Computed values

TiAlN2 (space group I41/amd), S migration by the interstitial mechanism, at rest S takes a site of N and pushes that atom out, at the highest saddle for diffusion within the (001) plane, S next to 1 N and 1 Al, host N displaced off the lattice sites by r²SCAN -> shortest sulfur-nitrogen distance 1.66 Å, shortest sulfur-aluminum distance 2.14 Å, distance from S to the nearest ideal N lattice site (vacant) 0.26 Å